Calculated properties

TlAlPo₂ [I4/mcm] / PET-MAD-S 1.6 (machine-learned potential) / lowest optical phonon at the zone centre (negative if imaginary): 19.04 cm⁻¹
Ni₆ZnSn [P6̄m2] / MACE-MPA-0 (machine-learned potential) / lowest optical phonon at the zone centre (negative if imaginary): 98.36 cm⁻¹
CSe2 [P42/mnm], at 2 GPa / rVV10 / lowest optical phonon at the zone centre (negative if imaginary): 47.80 cm⁻¹
AgCu₂ [Cmcm] / hybrid DFT (HSE06) / lowest optical phonon at the zone centre (negative if imaginary): 58.75 cm⁻¹